Formula  System  Functional  Remark  O 1s BE shift (initial state only) vs. mean O BE of the defect-free film [eV]  Initial-state O 1s core-level binding energy shift relative to the same atom in the defect-free structure [eV]
amorphous InGaZnO4  O atom (bonded to 4 Zn; 2.61 Å from the defect) at an O vacancy holding one H (charge -1; as H on metal; the missing O was bonded to 1 In, 1 Ga and 2 Zn; nearest metals Ga at 1.7 Å, Zn at 2.0 Å, Zn at 2.4 Å, In at 3.1 Å and Ga at 3.2 Å)  r2SCAN meta-GGA  not checked against measurements; a learned potential made the glass; it may ionize in a larger cell; metals trap two of the electrons, and in HSE06 such forms are almost never as stable as charge +1; without the cell's charged background, about 0.2 eV higher per unit of positive charge; with the core hole its sign may differ  0.13  0.02